Within r2SCAN, Y2InC (space group R-3m) is found to have an imaginary part of the interband dielectric function at 0.5 eV of 35, an imaginary part of the interband dielectric function at 0.75 eV of 27, an imaginary part of the interband dielectric function at 1 eV of 16, an imaginary part of the interband dielectric function at 1.25 eV of 16, an imaginary part of the interband dielectric function at 1.5 eV of 15 and an imaginary part of the interband dielectric function at 2 eV of 8.9.